DFT results

- FeGa4(100) slab in Im-3m: DFT-r2SCAN (remark: on (100), with the saddle 0.07 eV below the gas) H2O dissociation barrier starting from the gas-phase molecule at the r2SCAN level 0.00 eV
- Cu2HfSn(110) slab in Fm-3m: DFT-r2SCAN (remark: on (110), with the saddle 0.58 eV below the gas) H2O dissociation barrier starting from the gas-phase molecule at the r2SCAN level 0.00 eV
- Zr4Pt2N(111) slab in Fd-3m: DFT-r2SCAN (remark: on the Zr3Pt side of (111), with the saddle 0.94 eV below the gas) H2O dissociation barrier starting from the gas-phase molecule at the r2SCAN level 0.00 eV
- Co3InSn2(10-10) slab in P6/mmm: DFT-r2SCAN (remark: on (10−10), next to Co) H2O dissociation barrier starting from the gas-phase molecule at the r2SCAN level 0.34 eV, r2SCAN H2O* dissociation barrier 0.91 eV, transition-state energy E_TS for dissociative adsorption of H2O (r²SCAN) 0.34 eV
- Mn8Ge(010) slab in Fmmm: DFT-r2SCAN (remark: on the Mn side of (010), with the saddle 0.14 eV below the gas) H2O dissociation barrier starting from the gas-phase molecule at the r2SCAN level 0.00 eV
- NbMn2 in P63/mmc, (10-10) surface: DFT-r2SCAN (remark: on (10−10), with the saddle 0.52 eV below the gas) H2O dissociation barrier starting from the gas-phase molecule at the r2SCAN level 0.00 eV
- MnGa2(001) slab in P4/mmm: DFT-r2SCAN (remark: on (001), next to Ga) H2O dissociation barrier starting from the gas-phase molecule at the r2SCAN level 0.29 eV, r2SCAN H2O* dissociation barrier 0.65 eV, transition-state energy E_TS for dissociative adsorption of H2O (r²SCAN) 0.286 eV, energy of dissociatively adsorbed H2O with adjacent fragments, using the r²SCAN functional -0.79 eV
- Ag8GaAl2(51-1) slab in C2/m: DFT-r2SCAN (remark: on (51−1), O next to Al, H to Ag and Al) H2O dissociation barrier starting from the gas-phase molecule at the r2SCAN level 0.39 eV, r2SCAN H2O* dissociation barrier 0.84 eV, transition-state energy E_TS for dissociative adsorption of H2O (r²SCAN) 0.39 eV, energy of dissociatively adsorbed H2O with adjacent fragments, using the r²SCAN functional -0.54 eV